First-principles data

## Zr4CdGa (space group I422), +2% uniaxial strain along [110]
r2SCAN+SOC results
calculated bandgap energy: 0.00 eV

## AlNi2 (space group I4/mmm)
HISS results
calculated bandgap energy: 0.00 eV

## 3R-MoS₂ (space group R3m), uniaxial strain ε = +1% along [0001]
LDA results
calculated bandgap energy: 0.86 eV

## AlO₄ScZn (space group Imma), constrained to the ScZnGaO₄ lattice
r2SCAN results
calculated bandgap energy: 3.89 eV